DFT-PBEsol predicts that Ta2Pd in P4/nmm has a density of states N(E) averaged over approximately E_F ± 0.4 eV of 0.785 states/eV per atom.
DFT (LDA) predicts that CrB-type vanadium monoboride has a density of states N(E) averaged over approximately E_F ± 0.4 eV of 0.331 states/eV per atom.
rVV10 predicts that V4W2MnFe in Pmm2 has a density of states N(E) averaged over approximately E_F ± 0.4 eV of 0.749 states/eV per atom and a maximum local spin moment of 0.158 Bohr magnetons.
DFT-PBEsol gives NbMo4 in I4/m a density of states N(E) averaged over approximately E_F ± 0.4 eV of 0.544 states/eV per atom.
DFT-r2SCAN predicts that ZrIr2Sn in Cmcm has a density of states N(E) averaged over approximately E_F ± 0.4 eV of 0.396 states/eV per atom.
DFT-PBEsol gives Mn2CoSn in F-43m (remark: doubtful) a density of states N(E) averaged over approximately E_F ± 0.4 eV of 0.982 states/eV per atom, a spin polarisation near the Fermi level of 51.77 % and a maximum local spin moment of 2.970 Bohr magnetons.
MN15-L predicts that BaScN3 in Pm-3m has a density of states N(E) averaged over approximately E_F ± 0.4 eV of 1.031 states/eV per atom.
DFT-r2SCAN gives HfTaCr4 in F-43m a density of states N(E) averaged over approximately E_F ± 0.4 eV of 0.623 states/eV per atom.
DFT (LDA) predicts that Sc3BiSbTe in P2/c (2 + 2 superlattice) has a density of states N(E) averaged over approximately E_F ± 0.4 eV of 0.457 states/eV per atom.
DFT-PBEsol gives AlInB4 in Pmmm (1 + 1 superlattice) a density of states N(E) averaged over approximately E_F ± 0.4 eV of 0.159 states/eV per atom.
DFT-r2SCAN predicts that TaCuNiPd in P21/m (1 + 1 superlattice) has a density of states N(E) averaged over approximately E_F ± 0.4 eV of 0.543 states/eV per atom.
OFR2 gives Y4CdAuZn2 in Pmm2 (1 + 1 superlattice) a density of states N(E) averaged over approximately E_F ± 0.4 eV of 0.777 states/eV per atom.
rSCAN gives Ni4SnBiSb2 in Pmm2 (1 + 1 superlattice) a density of states N(E) averaged over approximately E_F ± 0.4 eV of 0.514 states/eV per atom.
DFT-PBEsol predicts that Zr2Mn2Zn6CuHg in R3m (2 + 2 superlattice) has a density of states N(E) averaged over approximately E_F ± 0.4 eV of 0.548 states/eV per atom, a spin polarisation near the Fermi level of -77.33 % and a maximum local spin moment of 2.738 Bohr magnetons.
PBEsol+D3(BJ) predicts that zinc-blende GaBi in F-43m has a density of states N(E) averaged over approximately E_F ± 0.4 eV of 0.124 states/eV per atom.
DFT-HSE06 predicts that ZrTiNb4Cd2 in Pmmm (2 + 2 superlattice) has a density of states N(E) averaged over approximately E_F ± 0.4 eV of 0.860 states/eV per atom.
rSCAN gives SrCaGe2N2 in P4mm (1 + 1 superlattice) a density of states N(E) averaged over approximately E_F ± 0.4 eV of 0.172 states/eV per atom.
DFT-r2SCAN gives BaPdAgSb2 in P4/nmm a density of states N(E) averaged over approximately E_F ± 0.4 eV of 0.344 states/eV per atom.
WC predicts that PtCoO2 delafossite has a density of states N(E) averaged over approximately E_F ± 0.4 eV of 0.251 states/eV per atom.
SCAN gives NiAl2 in Fm-3m a density of states N(E) averaged over approximately E_F ± 0.4 eV of 0.414 states/eV per atom.
optB86b-vdW predicts that Au6CuPdIn2 in P3m1 (2 + 2 superlattice) has a density of states N(E) averaged over approximately E_F ± 0.4 eV of 0.363 states/eV per atom.
vdW-DF3-opt1 predicts that InGaBiAs in P-4m2 (2 + 2 superlattice) has a density of states N(E) averaged over approximately E_F ± 0.4 eV of 0.147 states/eV per atom.
WC gives ZrNi2Ge2 in I4/mmm a density of states N(E) averaged over approximately E_F ± 0.4 eV of 0.652 states/eV per atom.
DFT-PBEsol gives Ca4Pt4ZnCd in Pmmm (1 + 1 superlattice) a density of states N(E) averaged over approximately E_F ± 0.4 eV of 0.390 states/eV per atom.
MS-PBEl predicts that Y2AgMg in Fm-3m has a density of states N(E) averaged over approximately E_F ± 0.4 eV of 0.963 states/eV per atom.
DFT-HSE06 predicts that NiPdSi in P4/nmm has a density of states N(E) averaged over approximately E_F ± 0.4 eV of 0.111 states/eV per atom.
DFT-PBEsol gives Cu3Ag3Al2 in P21/m (2 + 2 superlattice) a density of states N(E) averaged over approximately E_F ± 0.4 eV of 0.295 states/eV per atom.
rMS-RPBEl gives ZrTiGe in P4/nmm a density of states N(E) averaged over approximately E_F ± 0.4 eV of 0.809 states/eV per atom.
DFT-r2SCAN predicts that Ta2Zn3Pt3 in Pmc21 (2 + 2 superlattice) has a density of states N(E) averaged over approximately E_F ± 0.4 eV of 0.496 states/eV per atom.
HISS gives BaCo3Pb2 in P6/mmm (remark: doubtful: the cell isn't fully relaxed) a density of states N(E) averaged over approximately E_F ± 0.4 eV of 0.462 states/eV per atom, a spin polarisation near the Fermi level of -15.40 %, a Hill shear modulus of 7.20 GPa, a Young's modulus (Voigt–Reuss–Hill average) of 20.68 GPa, a C11 of 60.59 GPa and a C12 of 59.63 GPa.
DFT-r2SCAN predicts that NiPt2Zn in P4/mmm (remark: doubtful: the cells may be in different spin or electronic states, so their differences needn't come from the stated change) has a density of states N(E) averaged over approximately E_F ± 0.4 eV of 0.889 states/eV per atom.
WC gives ScNiZn in Imma a density of states N(E) averaged over approximately E_F ± 0.4 eV of 0.797 states/eV per atom.